First-principles data

| formula | space group | case | functional | remark | result |
|---|---|---|---|---|---|
| DyFe2O6 | P-31m | - | DFT (PBEsol) | - | volume 11 Å³ per atom |
| VW | No. 227 | +1.5% biaxial strain in the (111) plane | DFT (r2SCAN) | - | volume 15 Å³ per atom |
| Zr2TiPt3GeSi2 | No. 44 | +0.75% shear strain between [010] and [001] | SevenNet-l3i5 (machine-learned potential) | - | energy relative to the unstrained cell 0.132 meV/atom; shear stress 0.291 GPa |
| Mg3ZrSc2Pd6 | Immm | - | DFT (PBEsol) | - | bulk modulus 119 GPa |
| K2AuBi | No. 63 | - | DFT-LDA | - | volume 32 Å³ per atom |
| SrRu2As2 | No. 139 | - | DFT (r2SCAN) | without LO-TO splitting | highest zone-center phonon frequency 279 cm⁻¹ |
| RbKNaTaSe4 | No. 82 | - | DFT (PBEsol) | - | formation energy -1.0 eV per atom |
| YPt3B2 | No. 191 | - | DFT (PBEsol) | - | density of states within about 0.2 eV of the Fermi level 0.581 states/eV per atom; shear modulus (Hill average) 96.20 GPa; Young's modulus (Hill average) 253.2 GPa; elastic constant C11 362.1 GPa; elastic constant C12 163.2 GPa; elastic constant C13 168.0 GPa |